Computed values

Q: What does r2SCAN+rVV10 give for AuTlI2 in I-42m, #121?
A: The net spin moment is 0.00 μB per atom.

Task: estimate the DFT-PBE result for Pt2Ru2Ta3Mg in P4/nmm, #129.
Answer: net spin moment 0.00 μB per atom

Q: What does DFT (r2SCAN) give for Mg2NaKF6 in Fm-3m, #225?
A: The crystal density is 3.06 g/cm³, the energy relative to the most stable decomposition products is 29 meV/atom and the cohesive energy Ec is 4.58 eV per atom.

Task: estimate the DFT (r2SCAN) result for CoNa4O4 in Cmcm, #63.
Answer: net spin moment 0.00 μB per atom

Task: estimate the DFT (r2SCAN) result for vanadium diantimonide in I4/mcm, #140.
Answer: maximum local moment m_max 2.14 μB, spontaneous magnetization 0.00 T, spin polarization ratio at the Fermi energy (absolute value) 0.0 % and energy of the lowest non-ferromagnetic order relative to the ferromagnetic state -68 meV per magnetic atom

Q: What does DFT (r2SCAN) give for Cd3Pd2PrCa4 in P4/mmm, #123 (remark: 4f levels left out)?
A: The computed electronic band gap is 0.00 eV.

Task: estimate the DFT (r2SCAN) result for TaCsB2O6 in Amm2, #38.
Answer: ΔHf -2.79 eV per atom

Q: What does DFT (r2SCAN) give for NiCo4Y in P63/mmc, #194?
A: The average volume per atom is 13.7 Å³/atom.

Task: estimate the hybrid DFT (HSE06) result for MnKHO in Cmce, #64.
Answer: computed electronic band gap 3.14 eV

Task: estimate the DFT (r2SCAN) result for BeFeB in P4/nmm, #129.
Answer: ΔHf -0.16 eV per atom

Task: estimate the DFT (r2SCAN) result for Co3LiCs2F12 in R-3m, #166.
Answer: computed electronic band gap 1.27 eV

Q: What does DFT-PBE give for Nb4TcRu3 in Im-3m?
A: The bulk modulus K is 237 GPa.